Simulation summary

Task: estimate the SevenNet-0 (machine-learned potential) result for Pd4CoNiIn6 in No. 139.
Answer: minimum optical phonon frequency ω_min at the Γ point (imaginary modes negative) 39.30 1/cm

Task: estimate the HSE06 hybrid DFT result for Pd3Al in P63/mmc.
Answer: minimum optical phonon frequency ω_min at the Γ point (imaginary modes negative) -87.27 1/cm

Task: estimate the MACE-MPA-0 (machine-learned potential) result for AuCoS2 in No. 15.
Answer: minimum optical phonon frequency ω_min at the Γ point (imaginary modes negative) 52.49 1/cm

Q: What does PET-OMat-S (machine-learned potential) give for Rh3NiAl6 in Amm2?
A: The minimum optical phonon frequency ω_min at the Γ point (imaginary modes negative) is 63.48 1/cm.

Task: estimate the EAM (force field) result for Ag7Au2 in No. 139.
Answer: minimum optical phonon frequency ω_min at the Γ point (imaginary modes negative) 30.72 1/cm

Q: What does MACE-MPA-0 (machine-learned potential) give for SrAg4Ge3 in No. 123?
A: The minimum optical phonon frequency ω_min at the Γ point (imaginary modes negative) is 39.60 1/cm.

Q: What does PET-MAD-S 1.6 (machine-learned potential) give for BaLuTe2H in No. 123?
A: The minimum optical phonon frequency ω_min at the Γ point (imaginary modes negative) is 47.60 1/cm.

Q: What does MACE-MPA-0 (machine-learned potential) give for La3Ru2NiSn3 in P-62m?
A: The minimum optical phonon frequency ω_min at the Γ point (imaginary modes negative) is 60.71 1/cm.

Task: estimate the SevenNet-0 (machine-learned potential) result for In7P5Sb2 in No. 160.
Answer: minimum optical phonon frequency ω_min at the Γ point (imaginary modes negative) 15.39 1/cm

Task: estimate the DFT (PBEsol) result for InGaAl5As7 in No. 160.
Answer: minimum optical phonon frequency ω_min at the Γ point (imaginary modes negative) 31.75 1/cm

Q: What does EAM (force field) give for Mg5Pd4Co in No. 123?
A: The minimum optical phonon frequency ω_min at the Γ point (imaginary modes negative) is 66.60 1/cm.

Q: What does MACE-MPA-0 (machine-learned potential) give for Ti3MoPd2 in No. 164?
A: The minimum optical phonon frequency ω_min at the Γ point (imaginary modes negative) is 53.94 1/cm.

Q: What does HSEsol give for ScHfNi4Al2 in No. 187?
A: The minimum optical phonon frequency ω_min at the Γ point (imaginary modes negative) is 114.7 1/cm.

Task: estimate the r2SCAN+D3(BJ) result for C4H4O2 in P-1 (at 1 GPa).
Answer: minimum optical phonon frequency ω_min at the Γ point (imaginary modes negative) 78.15 1/cm

Q: What does DFT (PBEsol) give for wurtzite lithium bromide in No. 186 (under 1.5 GPa)?
A: The minimum optical phonon frequency ω_min at the Γ point (imaginary modes negative) is 37.45 1/cm, the mean high-frequency relative permittivity is 2.933, the isotropically averaged refractive index n(λ → ∞) is 1.713 and the Δn (n_e − n_o) is 0.015.
Experimentally, LiBr (Fm-3m) at ambient pressure has an electronic permittivity of 3.16. Experimentally, LiBr (cubic, Fm-3m) at ambient pressure has a refractive index of 1.784 (at 589 nm).

Q: What does HSE06 hybrid DFT give for Zr4GaSi in No. 97?
A: The minimum optical phonon frequency ω_min at the Γ point (imaginary modes negative) is 110.5 1/cm.

Task: estimate the rVV10 result for C5H4N2O2 in No. 11 (under 1 GPa).
Answer: minimum optical phonon frequency ω_min at the Γ point (imaginary modes negative) 49.45 1/cm

Q: What does PET-MAD-S 1.6 (machine-learned potential) give for CaCuAs in I41md?
A: The minimum optical phonon frequency ω_min at the Γ point (imaginary modes negative) is 87.92 1/cm.

Q: What does SevenNet-l3i5 (machine-learned potential) give for MnNi3Se2S2 in No. 35?
A: The minimum optical phonon frequency ω_min at the Γ point (imaginary modes negative) is 57.83 1/cm.

Q: What does SevenNet-0 (machine-learned potential) give for Cu2InBO4 in No. 82?
A: The minimum optical phonon frequency ω_min at the Γ point (imaginary modes negative) is -67.19 1/cm.

Q: What does SevenNet-0 (machine-learned potential) give for Zr3TaV8 in No. 160?
A: The minimum optical phonon frequency ω_min at the Γ point (imaginary modes negative) is 59.17 1/cm.

Task: estimate the MACE-MPA-0 (machine-learned potential) result for Sn2GeN in No. 194.
Answer: minimum optical phonon frequency ω_min at the Γ point (imaginary modes negative) -189.9 1/cm

Q: What does DFT (PBEsol) give for W2PtCo2Si4 in No. 156?
A: The minimum optical phonon frequency ω_min at the Γ point (imaginary modes negative) is 57.39 1/cm.

Task: estimate the DFT (PBEsol) result for HfMnRhCo in No. 216.
Answer: minimum optical phonon frequency ω_min at the Γ point (imaginary modes negative) 177.4 1/cm

Q: What does DFT (PBEsol) give for CsCa2BiO5 in Immm?
A: The minimum optical phonon frequency ω_min at the Γ point (imaginary modes negative) is 74.21 1/cm, the mean high-frequency relative permittivity is 4.389 and the isotropically averaged refractive index n(λ → ∞) is 2.095.

Q: What does optPBE-vdW give for LiBeP in No. 194?
A: The minimum optical phonon frequency ω_min at the Γ point (imaginary modes negative) is 109.2 1/cm.

Q: What does PET-OMat-S (machine-learned potential) give for Mn2CoPd9 in P4/mmm?
A: The minimum optical phonon frequency ω_min at the Γ point (imaginary modes negative) is 71.91 1/cm.

Task: estimate the MACE-MPA-0 (machine-learned potential) result for InCoS2 in No. 166.
Answer: minimum optical phonon frequency ω_min at the Γ point (imaginary modes negative) 22.82 1/cm

Task: estimate the rVV10 result for Ge3H10Cl2N2O4 in No. 2.
Answer: minimum optical phonon frequency ω_min at the Γ point (imaginary modes negative) 34.19 1/cm

Task: estimate the SevenNet-l3i5 (machine-learned potential) result for Pd2AuIn4 in No. 12.
Answer: minimum optical phonon frequency ω_min at the Γ point (imaginary modes negative) 45.78 1/cm

Task: estimate the EAM (force field) result for CoPtNi2 in P4/mmm.
Answer: minimum optical phonon frequency ω_min at the Γ point (imaginary modes negative) 150.6 1/cm

Task: estimate the MACE-MPA-0 (machine-learned potential) result for Ti3Fe4 in No. 139.
Answer: minimum optical phonon frequency ω_min at the Γ point (imaginary modes negative) 99.34 1/cm